a-InGaZnO (In:Ga:Zn = 3:1:2), O atom (bonded to 1 In and 2 Ga; 2.45 Å from the defect) at interstitial H (charge -1; as H on metal; nearest metals Zn at 1.8 Å, In at 1.8 Å, Ga at 2.3 Å, Zn at 2.6 Å and In at 3.5 Å)
functional: LAK on r²SCAN geometries
remark: such values missed their lab check; a learned potential made the glass; usually not the lowest form at this charge
¹⁷O QCC (C_Q): 5.10 MHz